First-principles data

formula & system & method & remark & result \\
\hline
hydrogenated amorphous silicon carbon nitride (SiCN:H) with 39 at.% H (model composition Si$_{36}$N$_{22}$C$_{28}$H$_{54}$) & reaction Si-CH3 + NH3 → Si-NH2 + CH4 of one molecule with one Si-CH3 bond, one site picked for a low-lying TS, d(Si–C) = 1.86 Å, attacked Si bound to 2 N + 2 C, leaving C to 3 H + 1 Si, ∠Si–C–X = 110°, 111°, 112° & transition-state theory on r2SCAN+rVV10 & not checked against measurements; the glass is a bond-switching model; no tunnelling or back reaction & log10 prefactor (s⁻¹, incl. ZPE term, 25 °C) 13.1; log10 of the first-order rate constant in s⁻¹ at 400 °C for a molecule adjacent to the bond -3.4; decadic logarithm of the rate in s⁻¹, normalised per bond, with the dissolved molecules in equilibrium with 1 bar of gas at 400 °C -6.8; log10 prefactor (s⁻¹, incl. ZPE term, 400 °C) 11.9; log10 of the first-order rate constant in s⁻¹ at 900 °C for a molecule adjacent to the bond 2.7; decadic logarithm of the rate in s⁻¹, normalised per bond, with the dissolved molecules in equilibrium with 1 bar of gas at 900 °C -1.4 \\
methylated silica glass (SiCOH) with three Si atoms for every two methyl groups (simulation cell Si$_{27}$C$_{18}$O$_{45}$H$_{54}$) & reaction Si-CH3 + CH3OH → Si-OCH3 + CH4 of one molecule with one Si-CH3 bond, a single typical 1.83 Å bond between the attacked Si (bound to 3 O, 1 C) and the leaving C (bound to 3 H, 1 Si, angles to the bond 109°, 111°, 112°) & transition-state theory on r2SCAN+rVV10 & not checked against measurements; the glass is a bond-switching model; no tunnelling or back reaction & log10 prefactor (s⁻¹, incl. ZPE term, 900 °C) 12.9 \\